{"formula": "Ru_5 on low-temperature (α) cristobalite SiO2(101), 4.9 Cl·nm⁻²", "case": "putative global minimum, unreacted with the surface", "xc": "GGA-PBEsol", "remark": "the same calculation in r2SCAN+rVV10 missed its lab check; may include a change of the surface itself; rests on an intact structure that is metastable against reacting with the surface; the heaped form may be barely stable, or a saddle", "Eb/n relative to isolated adatoms (positive = attractive) [eV]": 2.79, "dissociation energy for loss of one atom as an isolated adatom [eV]": 4.46}
{"formula": "Mn_3 on H-terminated Si(100)-(2×1), one H per dimer atom", "case": "putative ground state, reactive adsorption included", "xc": "GGA-PBEsol", "remark": "the same calculation in r2SCAN+rVV10 missed its lab check; an atom lies within the surface; includes the cost of raising sunken adatoms to the surface; it reacts with the surface, and a lower structure may well be missing", "Eb/n relative to isolated adatoms (positive = attractive) [eV]": 0.15}
{"formula": "a 4-atom Ru cluster on TiN(111), with a full layer of NH in the places of the next N", "case": "lowest form found, unreacted with the surface", "xc": "GGA-PBEsol", "remark": "the same calculation in r2SCAN+rVV10 missed its lab check; the intact adatom is only metastable; rests on an intact structure that is metastable against reacting with the surface; an idealized termination", "Eb/n relative to isolated adatoms (positive = attractive) [eV]": 0.29}
{"formula": "Nb2 cluster on Ag(111)", "case": "putative global minimum, unreacted with the surface", "xc": "RPBE", "remark": "the same calculation in r2SCAN+rVV10 missed its lab check", "Eb/n relative to isolated adatoms (positive = attractive) [eV]": 1.60, "dissociation energy for loss of one atom as an isolated adatom [eV]": 3.20, "E_form per atom (vs. bulk metal) [eV]": 2.64, "binding energy per atom relative to free atoms (positive = bound) [eV]": 3.75}
{"formula": "Co_2 on β-Si3N4(0001) bearing 6.0 Si-H and 6.0 NH groups per nm²", "case": "putative ground state, reactive adsorption included", "xc": "rev-vdW-DF2", "remark": "the same calculation in r2SCAN+rVV10 missed its lab check; it reacts with the surface, and a lower structure may well be missing", "Eb/n relative to isolated adatoms (positive = attractive) [eV]": 0.72, "E_form per atom (vs. bulk metal) [eV]": 2.34, "binding energy per atom relative to free atoms (positive = bound) [eV]": 2.83}
{"formula": "a 2-atom Bi cluster on bare GaN(10-10)", "case": "lowest form found, unreacted with the surface", "xc": "HSE06+D3(BJ)//r2SCAN+rVV10", "remark": "the same calculation in r2SCAN+rVV10 missed its lab check", "Eb/n relative to isolated adatoms (positive = attractive) [eV]": 0.72, "dissociation energy for loss of one atom as an isolated adatom [eV]": 1.44, "binding energy per atom relative to free atoms (positive = bound) [eV]": 3.02}
{"formula": "Sn_2 cluster on the bare TiSi2(001) surface of the C54 phase", "case": "putative global minimum, unreacted with the surface", "xc": "RPBE", "remark": "the same calculation in r2SCAN+rVV10 missed its lab check; the thin slab distorts; the surface is metastable, as it has a lower form", "Eb/n relative to isolated adatoms (positive = attractive) [eV]": -0.04, "dissociation energy for loss of one atom as an isolated adatom [eV]": -0.08, "binding energy per atom relative to free atoms (positive = bound) [eV]": 3.29}
{"formula": "cluster of 6 rhodium atoms on a bare (10-10)-oriented wurtzite ZnO substrate", "case": "putative global minimum, unreacted with the surface", "xc": "rev-vdW-DF2", "remark": "the same calculation in r2SCAN+rVV10 missed its lab check; the intact adatom is only metastable; rests on an intact structure that is metastable against reacting with the surface", "Eb/n relative to isolated adatoms (positive = attractive) [eV]": 1.68, "dissociation energy for loss of one atom as an isolated adatom [eV]": 2.14}